Calculated properties

With transition-state theory on r²SCAN+rVV10, we obtain for the reaction C3H3N2* + H* → imidazole at a full inhibitor layer of imidazole (bound by imidazole + OH* → C3H3N2* + H2O; 3.3 per nm²) on non-crystalline HfO2 with 6.7 surface OH groups per square nanometer (1.19 nm² of surface per supercell) (remark: this method missed its lab check on layers' densities and losses; one patch of a glass that a learned potential made) a log10 of the forward-reaction A-factor (in 1/s) at 250 °C of 12.8 and a log10(k_f/s⁻¹) at 250 °C of 12.2.